Simulation summary

## an O vacancy near the interface of SiO2 on Si(001) (model 3), 0.4 Å into the amorphous SiO2 from interface 1, at a site bonded to 2 Si
hybrid DFT (HSE06) results
remark: one site in one model; shallow levels aren't counted
thermodynamically stable charge state across the entire band gap of Si: 0.00 e

## V_O near an interface of HfO2/SiO2/Si(110), 0.2 Å into the amorphous SiO2 from interface 1, the upper (110) face of Si against SiO2, at a site bonded to 2 Si
TASK results
remark: one site in one model; shallow levels aren't counted
thermodynamically stable charge state across the entire band gap of Si: 0.00 e

## near-interface Si dangling bond (Si_3 back-bonds) with added CH3, HfO2 on Si(001), 0.6 Å into the Si from interface 1, the upper (001) face of Si against HfO2
HISS results
remark: one site in one model; shallow levels aren't counted; a lower structure may be missing; its depth differs with its charge
thermodynamically stable charge state across the entire band gap of Si: 0.00 e